{"formula": "monoclinic HfO2(001) with a bridging hydroxyl coverage of 7.6 OH/nm²", "case": "reaction O-Hf(NMe2)3* + H2O → O-Hf(NMe2)2(OH)* + HNMe2 (co-reactant's ligand exchange; following O-H* + Hf(NMe2)4 → O-Hf(NMe2)3* + HNMe2; the grafted Hf is bonded to two O and one OH of the surface), 1.06 nm² cell", "xc": "rev-vdW-DF2//r2SCAN+rVV10", "remark": "not checked against measurements", "ΔE_ads before reaction (negative if bound) [eV]": -0.85, "E(separated products) − E(separated reactants) [eV]": -0.34, "reaction energy ΔE, separated reactants → separated products, at the most favorable site found [eV]": -0.98, "E_rxn with the gaseous product still adsorbed, relative to the separated reactants [eV]": -1.03, "desorption energy of the gas-phase product [eV]": 0.68}
{"formula": "otherwise hydrogen-terminated diamond(111)", "case": "reaction H(g) + CH3* → CH2* + H2(g) (abstraction by a radical) at a surface C atom, a neighbouring C bears H, 0.88 nm² cell", "xc": "RPBE//r2SCAN+rVV10", "remark": "not checked against measurements", "ΔE_ads before reaction (negative if bound) [eV]": 0.07, "E(separated products) − E(separated reactants) [eV]": -0.36, "E_rxn with the gaseous product still adsorbed, relative to the separated reactants [eV]": -0.34, "desorption energy of the gas-phase product [eV]": -0.02}
{"formula": "monoclinic ZrO2(001) with a bridging hydroxyl coverage of 7.5 OH/nm²", "case": "reaction O-H* + Hf(NMe2)4 → O-Hf(NMe2)3* + HNMe2 (first ligand exchange), 1.07 nm² cell", "xc": "rev-vdW-DF2//r2SCAN+rVV10", "remark": "not checked against measurements; crowded by its periodic images", "ΔE_ads before reaction (negative if bound) [eV]": -1.61}
{"formula": "clean Ge(111)-2×2 adatom surface", "case": "reaction SiH2Cl2(g) → SiH2Cl* + Cl* (dissociative adsorption; SiH2Cl goes to the Ge rest atom and Cl to the Ge adatom) at an adatom and the nearest rest atom (bare Ge and bare Ge), 1.66 nm² cell", "xc": "r2SCAN+rVV10", "remark": "not checked against measurements", "ΔE_ads before reaction (negative if bound) [eV]": -0.38, "product energy referenced to the separated reactants [eV]": -1.02}
{"formula": "clean Si(001)-(2×1)", "case": "reaction H2S(g) → SH* + H* (dissociative adsorption) at the two atoms of one dimer (bare Si and bare Si), 2.36 nm² cell", "xc": "HSE06-D3(BJ)//r2SCAN+rVV10", "remark": "not checked against measurements", "ΔE_ads before reaction (negative if bound) [eV]": -1.09, "product energy referenced to the separated reactants [eV]": -2.65}
{"formula": "Si0.5Ge0.5(100)-(2×1), with one F on each dimer atom", "case": "etch step F2(g) → F (on its neighbour Si and a further Si) + F (on its neighbour Si), with the surface's Si-Si parted (the first reaction of F2 near the Ge-Si dimer bond of (*Si)2(*SiF)GeF), at a site where one Ge atom starts bonded to F at 1.74, Si at 2.40, Si at 2.41, Si at 2.46 Å, 1.22 nm² cell", "xc": "HSE06-D3(BJ)//r2SCAN+rVV10 with a ωB97M-V cluster correction", "remark": "not checked against measurements; one random arrangement of the alloy", "adsorption energy of the reactant in the initial state, negative when bound [eV]": -0.06, "energy of reaction, separated reactants to product [eV]": -6.43}
{"formula": "hydroxylated α-cristobalite SiO2(101) (single silanols, 4.9 OH/nm²)", "case": "reaction O-SiHMe2* + H → O-SiHMe(CH2)* + H2 (hydrogen abstraction by a radical; following O-H* + SiH2Me2 → O-SiHMe2* + H2; the grafted Si is bonded to one O of the surface), 1.63 nm² cell", "xc": "HSE06-D3(BJ)//r2SCAN+rVV10", "remark": "not checked against measurements; no other adsorption site was searched", "pre-reaction adsorption energy (negative = energetically favorable) [eV]": -0.04}
{"formula": "β-Si3N4(0001) terminated with 6.0 NH2/nm² and 6.0 NH/nm²", "case": "etch step (*N)2(*NH)SiF + FNO(g) → (*N)2SiF2 + *NH(NO) (FNO breaking the Si-N back bond (to *NH)), 1.50 nm² cell", "xc": "HSE06-D3(BJ)//r2SCAN+rVV10", "remark": "not checked against measurements", "adsorption energy of the reactant in the initial state, negative when bound [eV]": -0.12, "energy of reaction, separated reactants to product [eV]": 0.76}